First-principles data

crystal	space group	system	method	remark	result	measured
ZrGeO4	Cmmm	-	GGA-PBEsol	-	effective mass of electrons 0.37 m_e	-
Mo4S3Se5	Pm	-	PBE+D3(BJ)	-	hole conductivity effective mass (directional harmonic mean) 0.868 m_e	-
HgCdSTe	P3m1	-1.2% uniaxial strain along [0001]	Stillinger-Weber (force field)	-	ΔE vs. the undeformed cell 0.892 meV/atom; σ (uniaxial, tension positive) -0.818 GPa	-
SnMnIn2Te4	I-42m	-0.8% biaxial strain in the (001) plane	GGA-PBEsol	-	a-axis length 8.208 Å; lattice constant c 6.853 Å; mass density 6.572 g/cc; mean nearest-neighbor separation 2.897 Å; smallest first-neighbour distance of manganese 2.710 Å; longest Mn–neighbour distance in the first coordination sphere 2.710 Å	-
WMoTe4	-	sheet, +1.2% biaxial strain in its plane	revTPSS	-	hole conductivity effective mass (directional harmonic mean) 0.510 m_e	-
B2 nickel monoaluminide	-	-2% uniaxial strain along [111]	PET-OMAD-S (machine-learned potential)	-	ΔE vs. the undeformed cell 4.344 meV/atom; σ (uniaxial, tension positive) -6.097 GPa	-
Nb2GaScO8	C222	-	r²SCAN	doubtful	effective mass of electrons 0.53 m_e	-
Ni3Ba2As2P2	Ibam	-	GGA-PBE	-	highest spin moment of any atom 0.000 Bohr magnetons	-
NaMgF3 (sodium magnesium fluoride)	Pnma	+1.5% biaxial strain in the (001) plane	r²SCAN	-	lowest q = 0 optical phonon frequency ν_opt (minus sign if imaginary) 98.44 cm-1; direction-averaged optical dielectric constant 1.898; static refractive index n(0) averaged over directions 1.377	unstrained NaMgF3 (neighborite, Pnma): refractive index 1.364 (at 589 nm, mean index)
AlSb (aluminum antimonide)	-	nanosheet	MS2	-	work function 4.2 eV	-
RuMn3O8	Pm	+1.6% uniaxial strain along [100], other dimensions held	GGA-PBE	not the ground state; doubtful	total magnetic moment per atom 0.6 μB/atom	-
Zn3Ta	Pm-3m	-	GGA-PBEsol	-	second-order elastic constant C44 103.4 GPa; Poisson's ratio (Hill) 0.267; polycrystalline longitudinal sound velocity 4.882 km s⁻¹; v_t (polycrystal) 2.752 km s⁻¹; elastic Debye temperature θ_D 373.9 K	-